compound & system & functional & remark & ionisation energy from the bulk band edge (polarisation's positive face) [eV] & E_vac − E_VBM(bulk) at the negative polar surface [eV] \\
\hline
Pca2_1 HfO2 (011) slab in vacuum (6 cation layers) & 1 O²⁻ relocated to the positive face from the negative face for every 74 Å², 1 by 2 surface cell, polar direction parallel to c & one-shot HSE06 on r2SCAN+rVV10 orbitals and geometries & this method missed its lab check; the k-mesh can miss a band edge & 7.06 & 7.71 \\